Calculated properties

Task: estimate the RPBE//rev-vdW-DF2 result for the reaction IrCp(CO)2(g) + 10 HCOOH(g) → Ir(s) + 17 CO(g) + 15/2 H2(g) + 5 H2O(g) (remark: this method missed its lab check, putting depositions too far uphill).
Answer: electronic reaction energy 14.15 eV, reaction free energy with each gas at 1 bar (200 °C) -0.86 eV, reaction free energy with each gas at 1 bar (300 °C) -3.47 eV and reaction free energy with each gas at 1 bar (400 °C) -6.09 eV